Computed values

| Crystal | Symmetry | System | Theory | Result |
|---|---|---|---|---|
| CaPd₆As₄ | P6̄m2 | point defect Zn_As (9-fold site), substituted fraction x = 1/12 | vdW-DF3-opt2 | density of states within about 0.4 eV of the Fermi energy 0.499 states/eV per atom |
| 2H-vanadium diselenide | - | neutral point defect Oᵢ, cell size N_atoms = 24 | SCAN0 | net magnetic moment of the simulation cell (spin only) 6 μ_B; highest spin magnetic moment among all atomic sites 1.588 μ_B |
| Al₂PAs(112̄0) slab | R3̄m | 3.6 Å thick film | PBEsol | surface energy per unit area 0.65 J m⁻² |
| Nb₅Mo₃(110) slab | P4/mmm | 4.5 Å thick film | PBEsol | density of states within about 0.2 eV of the Fermi energy 1.441 states/eV per atom |